First-principles data

GGA-PBE gives neutral cobalt on the nickel site in Co₂NiSi₆ (P3̄m1) (36 atoms per supercell) (remark: doubtful) a near-Fermi-level density of states (DOS, window half-width ≈ 0.4 eV) of 0.253 states/eV per atom. MACE-MPA-0+D3(BJ) (machine-learned potential) gives Al₃NP₂ (P3m1) a cell volume per atom of 16.7 Å³/atom. r²SCAN predicts that the (010) surface of In3GaAs2Sb2 (Cm) (11.0 Å film) has an E_surf of 0.50 J/m2. PBEsol+D3(BJ) gives a neutral zinc monovacancy (site 4 of 5) in CaO₆Zn₅ (P3m1) (36 atoms per supercell) (remark: doubtful: the moment doesn't fit the electron count, so bands are partly filled on this k-mesh) a net magnetic moment of the simulation cell (spin only) of 1.737 μB and a maximum atom-resolved spin moment of 0.345 μB. GGA-PBE predicts that a neutral copper monovacancy (site 2 of 3) in CuO₂Sn (Pm) (24 atoms per supercell) has a mean outward relaxation of the nearest neighbours around the defect of 0.160 Å and a maximum host-atom displacement Δr_max of 0.252 Å. GGA-PBE gives the (010) surface of β-PtI2 (P21/c) (17.0 Å film) an electron affinity of 4.97 eV. PBE+D3(BJ) gives MoNb₂S₈W (Pmm2) a near-Fermi-level density of states (DOS, window half-width ≈ 0.4 eV) of 0.438 states/eV per atom. SCAN gives the AlGaMgO₄(112̄0) surface (R3m) (6.3 Å thick) an IP of 6.46 eV. GGA-PBE gives the silicon carbide(010) surface (Cm) (7.0 Å thick) a near-Fermi-level density of states (DOS, window half-width ≈ 0.2 eV) of 0.178 states/eV per atom. SevenNet-l3i5 (machine-learned potential) predicts that nitrogen at the oxygen position (site 1 of 2) in GaIn₂LuO₆ (R3) (1/24 substitution) has an energy of substitution of 4.45 eV. r²SCAN+D3(BJ)-ATM predicts that the Cd₄CsP₃(112̄0) surface (R3̄m) (10.9 Å thick) has an electron affinity of 3.65 eV. SevenNet-0+D3(BJ) (machine-learned potential) gives the Mo₃NaSe₃(0001) surface (P6₃/m) (4.5 Å thick) an E_surf of 1.10 J/m2.